thermal ALD cycle Mo(C6H6)(CO)3/purge/O2/purge/NH3/purge for Mo growth on Mo(110), doses: 10 Pa for 2 s then 100 Pa for 10 s then 100 Pa for 10 s, with 5 s purges
functional: a mean-field microkinetic model on optB88-vdW//rev-vdW-DF2 (worse than guessing on published processes)
remark: this model missed its lab check; the model has no sink for the precursor's carbon, so any that stays limits growth; saturation is unsure, as dense layers rebuild the surface; no growth of Mo, with solid MoO2 favoured; that may be false, as this functional puts deposition too far uphill; the lack of growth may be false, as a ligand can't leave in the model
net Mo growth per cycle (100 °C): 0.00 atoms/nm²
net Mo growth per cycle (200 °C): 0.00 atoms/nm²